O₂ on Al(111) with 3/8 ML of preadsorbed O away from the pair; the mean of r2SCAN and BEEF-vdW; O₂ dissociation barrier 0.00 eV; E_ads(O₂, dissociative) -9.72 eV; surface work function (WF) before interaction with the incident O₂ 4.12 eV
O₂ on Pd_ML/Au(111) (θ_O = 1/2 ML); PET-MAD (a learned potential); O₂ dissociation barrier 0.00 eV; E_ads(O₂, dissociative) -2.13 eV
O₂ on +2%-strained, adsorbate-free Ru(0001); BEEF-vdW (Quantum ESPRESSO, free layers: 2, k points: 12, layers: 4); O₂ dissociation barrier 0.00 eV; E_ads(O₂, dissociative) -5.42 eV; surface work function (WF) before interaction with the incident O₂ 5.12 eV
O2 on a monolayer of Rh on Ir(111), with oxygen at 1/4 ML; r2SCAN (our DFT code); O₂ dissociation barrier 0.00 eV; E_ads(O₂, dissociative) -3.16 eV; surface work function (WF) before interaction with the incident O₂ 5.77 eV
O₂ on Pt_ML/Ru(0001) (θ_O = 1/4 ML); r2SCAN (our DFT code); O₂ dissociation barrier 0.85 eV; E_ads(O₂, dissociative) 0.20 eV; surface work function (WF) before interaction with the incident O₂ 6.00 eV
O₂/Ta(110) system at 1/4 ML O precoverage; PET-MAD (a learned potential); O₂ dissociation barrier 0.00 eV; E_ads(O₂, dissociative) -11.3 eV
O₂ on Zr(0001) with 3/8 ML of preadsorbed O away from the pair; PET-MAD (a learned potential); O₂ dissociation barrier 0.00 eV; E_ads(O₂, dissociative) -13.6 eV
O₂ on Pb(111) precovered with 3/4 ML O under -3% strain; BEEF-vdW (Quantum ESPRESSO); O₂ dissociation barrier 0.00 eV; E_ads(O₂, dissociative) -2.96 eV; surface work function (WF) before interaction with the incident O₂ 4.64 eV